Simulation summary

With r2SCAN, we obtain for an O atom (bonded to 1 In, 1 Ga and 1 Zn; 3.11 Å from the defect) at an O vacancy holding one H (charge -1; as H on metal; the missing O was bonded to 2 Ga and 1 Zn; nearest metals Ga at 1.8 Å, Ga at 1.9 Å, Zn at 2.4 Å, Zn at 3.1 Å and Zn at 3.3 Å) in amorphous InGaZnO4 of low density (5.24 g/cm³) (remark: not checked against measurements; a learned potential made the glass; metals trap two of the electrons, and in HSE06 such forms are almost never as stable as charge +1; without the cell's charged background, about 0.2 eV higher per unit of positive charge; with the core hole its sign may differ) an initial-state O 1s binding energy relative to the average for oxygen in the defect-free film of -0.53 eV and an initial-state chemical shift of the O 1s XPS binding energy from the same atom's defect-free value of 0.20 eV.
Calculations on gaseous HfH2⁻ (anion of: hafnium dihydride) with ωB97M-V//ωB97X-D3(BJ) yield a multiplicity of the electronic ground state of 2.
With B3LYP-D4/C-PCM, we obtain for the second transition state in the aqueous cleavage of the Si-C bond of Si(OH)3-CH2CH2SiH3 (a cluster model of SiC or SiCO) by F⁻ (3 further explicit waters, etchant at 1 mol/L, associative path; at this point: Si-C breaks and H transfer) a Si-C bond distance (bond to the leaving group) of 2.502 Å and a modulus of the imaginary frequency ωi of 1190 cm-1.
With r2SCAN, we obtain for H at the Σ3 (111)[1-10] symmetric tilt grain boundary in fcc Ir (one solute atom per 0.77 nm²) (remark: not checked against measurements) a FS segregation energy with the solute in its most stable site on either fracture surface, interstitial site in bulk Ir as zero (negative = bound) of -1.63 eV.
With r2SCAN, we obtain for an ordered substitutional alloy with Si occupying 1/8 of the Ga sites in gallium arsenide (GaAs) (space group F-43m) (neutral Ga7SiAs8 supercell, space group F-43m, uniaxial tension along [111], all other stress components relaxed) a length of the most stretched Ga–As bond at 0% tensile strain of 2.457 Å, a length of the most stretched Ga–As bond at 1% tensile strain of 2.471 Å, a length of the most stretched Ga–As bond at 2.5% tensile strain of 2.495 Å, a length of the most stretched Ga–As bond at 5% tensile strain of 2.540 Å, a length of the most stretched Ga–As bond at 7.5% tensile strain of 2.594 Å and a length of the most stretched Ga–As bond at 10% tensile strain of 2.655 Å.
With ωB97X-D3(BJ), we obtain for gaseous Ga(MeCp)Me⁻ (singlet, rearranged, anion of: methyl(methylcyclopentadienyl)gallium) a d_min(Ga–C) of 2.111 Å.
With harmonic transition-state theory on RPBE//rev-vdW-DF2, we obtain for the reaction Al(CH3CH(CH2)CH3)(N(CH3)2)* → Al(N(CH3)2)* + CH3CH(CH2)CH3* on Al-terminated Al3Ti(110) (remark: a lower minimum than the products' lies just after the saddle) a 300 °C reverse rate constant per site at unit coverages, log10(k/s⁻¹) of 11.3.
With rev-vdW-DF2, we obtain for the activated complex for hydrogen diffusion into the (111) face of rhodium (H areal density 1.8 × 10¹⁴ cm⁻², lowest-energy subsurface site no deeper than 2.15 Å ↔ lowest-energy site at 2.15–4.3 Å depth) a H local-mode frequency, lower of two normal to the migration path, host frozen of 1641 cm-1 and a ν⊥(H) (higher of two modes perpendicular to the path, fixed host) of 1643 cm-1.
With PBEsol on r2SCAN+rVV10 geometries, we obtain for perovskite LaScO3 ((111) film at 0% biaxial strain, space group Pnma, pseudocubic axes a ≤ b ≤ c) (remark: this method missed its lab check; functionals give different space groups) an ε∞,aa of 4.99, an optical dielectric constant along the b axis of 5.14 and an ε^∞_cc of 5.14.
With r2SCAN-D4//PBE0-D3(BJ), we obtain for the gas-phase reaction SiMe3(OCH2CF3) → SiMe3 + OCH2CF3 (remark: not checked against measurements) a bond dissociation enthalpy at 298 K of 467.2 kJ/mol.
Calculations on the dissociation of adsorbed CO2 into adsorbed CO and O on the Al/Ir-terminated IrAl(110) surface with harmonic transition-state theory on rev-vdW-DF2 (remark: this method missed its lab check on barriers) yield a log10 kf(200 °C) in s⁻¹ of 11.5, a log10 kf(300 °C) in s⁻¹ of 11.9, a log10 kf(400 °C) in s⁻¹ of 12.2, a 300 °C reverse rate constant per site at unit coverages, log10(k/s⁻¹) of -0.6 and a log₁₀ of the surface reaction probability per collision from the gas phase at 300 °C of -0.7.
With rev-vdW-DF2 with HSE06 band edges, we obtain for substitutional Gd on the Si site in sinoite (disilicon dinitride oxide) (chemical potentials referenced to the elemental phases) (remark: not converged with the cell's size; the guest's 4f shell is frozen; not checked against measurements) a defect formation energy at mid-gap of 1.58 eV and a favored charge state for the Fermi level at the gap center of -1 e.
Calculations on TiN (space group Fm-3m) (in compression along [100], other stresses relaxed) with r2SCAN yield a ρv² of the softest acoustic phonon as q → 0 (compressive strain ε = 12%) of 82.9 GPa.
Calculations on the reaction Cl* + H* → HCl(g) (recombinative desorption) at the two atoms of one dimer (Si-Cl and Si-H) on otherwise H-covered Si (001)-2×1 surface with +1.5% in-plane lattice strain (2.44 nm² supercell) with rev-vdW-DF2//r2SCAN+rVV10 (remark: not checked against measurements; a bare dimer is flat rather than buckled in some state; on this stretched face a flat dimer may be lower) yield a reaction energy including product desorption of 2.81 eV.
Calculations on the reaction O-[C4H12NSi]* + Ru(EtCp)2 → O-Ru(EtCp)* + [C4H12NSi]EtCp* (Ru(EtCp)2 = bis(ethylcyclopentadienyl)ruthenium) at a full inhibitor layer of bis(dimethylamino)dimethylsilane (bound by SiMe2(NMe2)2 + H* → SiC4H12N* + C2H7N; 2.0 per nm²), less one molecule per cell, on OH-terminated amorphous TiO2 (4.1 OH nm⁻²) (surface cell area 1.46 nm²) with HSE06-D3(BJ)//r2SCAN+rVV10 (remark: not checked against measurements; an unconfirmed saddle; one patch of a glass that a learned potential made) yield a saddle-point energy relative to the isolated reactants of 2.63 eV and an activation energy from the adsorbed state of 3.79 eV.
With RPBE, we obtain for Ti_Si-V_Si pair in titanium monosilicide (TiSi) (space group Pnma) (remark: the same calculation in r2SCAN missed its lab check on diffusion in compounds; uses lower magnetic states in which it wasn't relaxed) a migration energy along the b axis of 1.32 eV and a b-axis diffusion activation energy, E_f + Em, stoichiometric crystal at 300 °C of 5.81 eV.